Simulation summary

Calculations on Ce4O3Cl4 (Pmm2) with r2SCAN+U yield a Cl 3p orbital occupancy per atom of 5.4 and a centroid of the occupied Cl 3p PDOS (E<sub>VBM</sub> = 0) of -5.88 eV.
Calculations on AgPtAsO<sub>6</sub> (P-31c, No. 163) with r2SCAN yield an Ag 4d orbital occupancy per atom of 9.3, a normalized first moment of the occupied Ag 4d projected density of states about E<sub>F</sub> of -3.17 eV, a Pt 5d orbital occupancy per atom of 7.4, a normalized first moment of the occupied Pt 5d projected density of states about E<sub>F</sub> of -4.41 eV, an As 4s orbital occupancy per atom of 0.7 and a normalized first moment of the occupied As 4s projected density of states about E<sub>F</sub> of -9.83 eV.
Calculations on ScCu<sub>5</sub>Zn<sub>7</sub> (Imm2, No. 44) with r2SCAN yield a Sc 3d orbital occupancy per atom of 2.1, a normalized first moment of the occupied Sc 3d projected density of states about E<sub>F</sub> of -1.81 eV, a Cu 3d orbital occupancy per atom of 9.8, a normalized first moment of the occupied Cu 3d projected density of states about E<sub>F</sub> of -3.36 eV, a Zn 3d orbital occupancy per atom of 10 and a normalized first moment of the occupied Zn 3d projected density of states about E<sub>F</sub> of -7.57 eV.
Calculations on Cs<sub>2</sub>Ac<sub>2</sub>PaSe<sub>6</sub> (C2/m, No. 12) with r2SCAN+rVV10 yield a Pa 5f orbital occupancy per atom of 1.8, a centroid of the occupied Pa 5f PDOS (E<sub>VBM</sub> = 0) of -0.99 eV, a Se 4p orbital occupancy per atom of 4.7 and a centroid of the occupied Se 4p PDOS (E<sub>VBM</sub> = 0) of -2.80 eV.
Calculations on CaZrPt<sub>2</sub>Ga<sub>2</sub> (P-3m1, No. 164) with r2SCAN yield a Ga 4p orbital occupancy per atom of 2.5 and a normalized first moment of the occupied Ga 4p projected density of states about E<sub>F</sub> of -2.71 eV.
With r2SCAN+rVV10, we obtain for RbKSeS (P3m1, No. 156) a S 3p orbital occupancy per atom of 4.9 and a centroid of the occupied S 3p PDOS (E<sub>VBM</sub> = 0) of -1.95 eV.
Calculations on Au<sub>4</sub>GaBi<sub>2</sub>Sb (P2/m, No. 10) with r2SCAN yield a Bi 6s orbital occupancy per atom of 1.9, a normalized first moment of the occupied Bi 6s projected density of states about E<sub>F</sub> of -10.98 eV, a Bi 6p orbital occupancy per atom of 3.1, a normalized first moment of the occupied Bi 6p projected density of states about E<sub>F</sub> of -3.20 eV, a Sb 5s orbital occupancy per atom of 1.8 and a normalized first moment of the occupied Sb 5s projected density of states about E<sub>F</sub> of -9.36 eV.
Calculations on V<sub>2</sub>Ni<sub>2</sub>Rh (C2/m, No. 12) with r2SCAN yield a V 3d orbital occupancy per atom of 3.9, a normalized first moment of the occupied V 3d projected density of states about E<sub>F</sub> of -2.20 eV, a Ni 3d orbital occupancy per atom of 8.8, a normalized first moment of the occupied Ni 3d projected density of states about E<sub>F</sub> of -2.24 eV, a Rh 4d orbital occupancy per atom of 8.3 and a normalized first moment of the occupied Rh 4d projected density of states about E<sub>F</sub> of -3.50 eV.